{"compound": "bcc Mo(001) / Cu-terminated θ-CuAl2(001) junction", "system": "from bottom to top, interface supercell of 4:1 surface cells, strain no more than 2.5%, close-packed rows 45° off those of the crystal before", "method": "RPBE", "remark": "the same calculation in r2SCAN missed its lab check; an idealized interface; the two crystals' first layers interlock; a layer is distorted or partly rebuilt; a lower structure may exist", "Wa for CuAl2 over Mo [J m-2]": 4.11}
{"compound": "C40 TaSi2(0001) / NaCl-type TiN(111) (7 atomic planes, N termination) / C40 TaSi2(0001) interface stack", "system": "layers named in order from the bottom, domain matching 3:7:3 in surface cells, strain within 3%, close-packed rows offset in azimuth by 17° then 17° relative to the preceding layer", "method": "GGA-PBEsol", "remark": "the same calculation in r2SCAN missed its lab check; an idealized interface", "work of adhesion between the lower TaSi2 and the TiN [J m-2]": 3.41}